Simulation summary

* Zr₂S₄Br₃Cl [P1, no. 1]: r2SCAN+D3(BJ) (remark: doubtful) conduction-band effective mass 2.71 mₑ
* HgGaAlTe₂Se₂ [C2, no. 5]: rMS-RPBEl conduction-band effective mass 0.16 mₑ
* Na2RuZnC6N6 [Fm-3m]: r2SCAN conduction-band effective mass 0.74 mₑ
* CdThF₆ [Fm-3m, no. 225]: HISS conduction-band effective mass 0.66 mₑ
* HfSi₂GeO₈ [Immm, no. 71]: LDA conduction-band effective mass 0.37 mₑ
* Cd₄Zn₂SSe₅ [P3m1, no. 156]: PBEsol conduction-band effective mass 0.07 mₑ
* AgCuAl₂S₄ [I-42m, no. 121]: r2SCAN conduction-band effective mass 0.25 mₑ
* LiAg₂NbSe₄ [P-42m, no. 111]: LDA conduction-band effective mass 1.02 mₑ
* Na2AgTlCl6 [R3]: PBEsol conduction-band effective mass 0.52 mₑ
* Ba₂PtSe [P4/mmm, no. 123]: r2SCAN (remark: doubtful: two programs disagree under PBEsol) conduction-band effective mass 0.33 mₑ
* MgHg₂Cl₆ [C2/m, no. 12]: HSE06+D3(BJ) conduction-band effective mass 0.42 mₑ
* Ag₂AlF₅ [Immm, no. 71]: r2SCAN+D3(BJ)-ATM conduction-band effective mass 0.57 mₑ
* RbYRuH6 [F-43m]: r2SCAN conduction-band effective mass 0.88 mₑ
* HgPbS₂ [P-4m2, no. 115]: rVV10 conduction-band effective mass 0.26 mₑ
* SrAsH [R3m]: r2SCAN conduction-band effective mass 0.38 mₑ
* MgAl₂Se₄ [I-42m, no. 121]: LDA conduction-band effective mass 0.18 mₑ